DFT results

Within r²SCAN+rVV10, Sr₂GeTe₂S₂ (space group P2₁/m) is found to have a Ge 4s electron count per atom (filled states) of 1.3, a band center ε_4s − E_VBM of occupied Ge states of -10.08 eV, a Ge 4p electron count per atom (filled states) of 2.4, a Te 5s electron count per atom (filled states) of 1.8, a band center ε_5s − E_VBM of occupied Te states of -10.62 eV and a Te 5p electron count per atom (filled states) of 4.8.
Within r²SCAN, Ti₁₂Ga₃Sn (space group Pmmm) is found to have a Ti 3d electron count per atom (filled states) of 2.9, a centroid of the occupied Ti 3d PDOS (EF = 0) of -1.31 eV, a Ga 4s electron count per atom (filled states) of 1.2, a centroid of the occupied Ga 4s PDOS (EF = 0) of -6.98 eV, a Ga 4p electron count per atom (filled states) of 2.8 and a centroid of the occupied Ga 4p PDOS (EF = 0) of -2.48 eV.
C₅H₉N₉ (space group P2₁/m) was studied in r²SCAN+rVV10, where its C 2p electron count per atom (filled states) equals 2.7, its band center ε_2p − E_VBM of occupied C states equals -5.82 eV, its H 1s electron count per atom (filled states) equals 0.7, its band center ε_1s − E_VBM of occupied H states equals -5.69 eV, its N 2p electron count per atom (filled states) equals 3.0 and its band center ε_2p − E_VBM of occupied N states equals -4.66 eV.
Within r²SCAN, Mn2N (space group P42/mnm) is found to have a Mn 3d electron count per atom (filled states) of 5.5, a centroid of the occupied Mn 3d PDOS (EF = 0) of -3.19 eV, a N 2p electron count per atom (filled states) of 4.4 and a centroid of the occupied N 2p PDOS (EF = 0) of -5.97 eV.
Within r²SCAN+U+rVV10, FrMoBr₆ (space group C2/c) is found to have a Mo 4d electron count per atom (filled states) of 4.6, a Br 4p electron count per atom (filled states) of 5.3 and a band center ε_4p − E_VBM of occupied Br states of -1.76 eV.
Bi₂P₄O₁₃ (space group C2/c) was studied in r²SCAN, where its Bi 6s electron count per atom (filled states) equals 1.9, its band center ε_6s − E_VBM of occupied Bi states equals -7.40 eV, its Bi 6p electron count per atom (filled states) equals 1.2, its band center ε_6p − E_VBM of occupied Bi states equals -4.45 eV, its P 3p electron count per atom (filled states) equals 1.1 and its band center ε_3p − E_VBM of occupied P states equals -5.56 eV.
Within r²SCAN, BaZnSiO₄ (space group Cm) is found to have a Ba 5p electron count per atom (filled states) of 5.9, a band center ε_5p − E_VBM of occupied Ba states of -10.97 eV, a Zn 3d electron count per atom (filled states) of 9.9, a band center ε_3d − E_VBM of occupied Zn states of -4.24 eV, a Si 3p electron count per atom (filled states) of 0.9 and a band center ε_3p − E_VBM of occupied Si states of -3.75 eV.
Sc2PO (space group R-3m) was studied in r²SCAN, where its Sc 3d electron count per atom (filled states) equals 1.8, its centroid of the occupied Sc 3d PDOS (EF = 0) equals -3.56 eV, its P 3p electron count per atom (filled states) equals 4.0, its centroid of the occupied P 3p PDOS (EF = 0) equals -3.61 eV, its O 2p electron count per atom (filled states) equals 5.0 and its centroid of the occupied O 2p PDOS (EF = 0) equals -6.21 eV.
Within r²SCAN, Pt₆SnTe₂ (space group I4mm) is found to have a Te 5s electron count per atom (filled states) of 1.8, a centroid of the occupied Te 5s PDOS (EF = 0) of -12.80 eV, a Te 5p electron count per atom (filled states) of 4.0 and a centroid of the occupied Te 5p PDOS (EF = 0) of -5.02 eV.
Within r²SCAN+U+rVV10, BaCuCo2Cl8 (space group P-1) is found to have a Ba 5p electron count per atom (filled states) of 6.0, a band center ε_5p − E_VBM of occupied Ba states of -12.11 eV, a Cu 3d electron count per atom (filled states) of 9.4, a band center ε_3d − E_VBM of occupied Cu states of -2.28 eV, a Co 3d electron count per atom (filled states) of 7.2 and a band center ε_3d − E_VBM of occupied Co states of -3.35 eV.
Within r²SCAN, Ba3RhAu (space group P21/m) is found to have a Ba 5p electron count per atom (filled states) of 6.0, a centroid of the occupied Ba 5p PDOS (EF = 0) of -14.28 eV, a Rh 4d electron count per atom (filled states) of 8.7, a centroid of the occupied Rh 4d PDOS (EF = 0) of -2.00 eV, an Au 5d electron count per atom (filled states) of 9.9 and a centroid of the occupied Au 5d PDOS (EF = 0) of -4.59 eV.
Rb₄InAsCl₁₂ (space group P4/mmm) was studied in r²SCAN+rVV10, where its Rb 4p electron count per atom (filled states) equals 6.0, its band center ε_4p − E_VBM of occupied Rb states equals -8.79 eV, its In 5s electron count per atom (filled states) equals 0.8, its band center ε_5s − E_VBM of occupied In states equals -5.75 eV, its In 5p electron count per atom (filled states) equals 1.5 and its As 4s electron count per atom (filled states) equals 0.8.
Y8Bi3Sb3 (space group C2) was studied in r²SCAN+rVV10, where its Sb 5s electron count per atom (filled states) equals 1.5, its centroid of the occupied Sb 5s PDOS (EF = 0) equals -9.98 eV, its Sb 5p electron count per atom (filled states) equals 3.8 and its centroid of the occupied Sb 5p PDOS (EF = 0) equals -3.20 eV.
Within r²SCAN, Na2AcCrH8 (space group P-3m1) is found to have an Ac 6d electron count per atom (filled states) of 1.8, a band center ε_6d − E_VBM of occupied Ac states of -2.01 eV, an Ac 5f electron count per atom (filled states) of 0.4, a band center ε_5f − E_VBM of occupied Ac states of -1.52 eV, a Cr 3d electron count per atom (filled states) of 4.9 and a band center ε_3d − E_VBM of occupied Cr states of -1.57 eV.
Within r²SCAN+rVV10, Cu3P2S8 (space group P-3m1) is found to have a Cu 3d electron count per atom (filled states) of 9.5, a centroid of the occupied Cu 3d PDOS (EF = 0) of -3.01 eV, a P 3p electron count per atom (filled states) of 2.8, a S 3p electron count per atom (filled states) of 4.5 and a centroid of the occupied S 3p PDOS (EF = 0) of -3.61 eV.
Bi₃O₄Br (space group Pnna) was studied in r²SCAN, where its Br 4p electron count per atom (filled states) equals 5.6 and its band center ε_4p − E_VBM of occupied Br states equals -1.54 eV.